DFT results

Ta8N [P4_2/mnm, No. 136] | PBEsol+SOC | electronic DOS in a window of about ±0.4 eV centered on the Fermi energy 0.821 states/eV per atom
SnBrI [Pnma, No. 62] | r²SCAN+rVV10 | K_0 15 GPa
La4Si2O [I4/mmm, No. 139] | MACE-MPA-0 (machine-learned potential) (remark: without LO-TO splitting) | highest-frequency Γ mode without LO–TO splitting 332 1/cm
MgRb2Br2Cl2 [I4/mmm, No. 139], on the lattice of Cs2MgBr2Cl2 | HSE06+BSE | binding energy E_b of the lowest-energy direct exciton 0.837 eV | first bright exciton energy E_X 4.520 eV | n(589 nm) with excitonic effects 1.793
Rh5Hf3 [Pbam, No. 55] | BLYP | formation energy from the elements -0.95 eV atom⁻¹
MgCd3S2Se2 [R-3m, No. 166] | r2SCAN meta-GGA | electron band mass 0.24 m_0
Sn2CdCa4 [R-3m, No. 166] | DFT (PBEsol) | formation energy from the elements -0.60 eV atom⁻¹
Pb3Sn2Se3Te2 [R-3m, No. 166] | PET-MAD-S 1.6 (machine-learned potential) (remark: without LO-TO splitting) | highest-frequency Γ mode without LO–TO splitting 156 1/cm
MoNb2O8 [Cmm2, No. 35], +3% biaxial strain in the (001) plane | SCAN (remark: doubtful) | electron band mass 2.55 m_0
CO2 [Pa-3, No. 205] | rVV10 | electron band mass 0.71 m_0
Nb4ZrSTe9 [Cm] | HSE06 hybrid DFT | theoretical energy band gap 0.00 eV
Ba2Sr4N3H3 [C2/m], +1.5% biaxial strain in the (010) plane | r2SCAN meta-GGA (remark: doubtful) | directional harmonic mean hole mass ⟨1/m_h*⟩⁻¹ 2.169 m_0
La5SbBi4 [I4/m, No. 87] | MACE-MPA-0 (machine-learned potential) | shear modulus (VRH average) 30.98 GPa | Hill-averaged Young's modulus 76.63 GPa | elastic stiffness coefficient c11 104.6 GPa | elastic stiffness coefficient c12 25.46 GPa | elastic stiffness coefficient c13 15.55 GPa | elastic stiffness coefficient c33 114.6 GPa
GaPd5 [Pmmn, No. 59] | BLYP | electronic DOS in a window of about ±0.4 eV centered on the Fermi energy 0.893 states/eV per atom
InZnLiSe3 [Cm, No. 8] | DFT (PBEsol) | mean distance between the lithium site and the 4 closest atoms 2.511 Å
wolframite-type InVO4 [P2/c] | optB88-vdW | directional harmonic mean hole mass ⟨1/m_h*⟩⁻¹ 1.176 m_0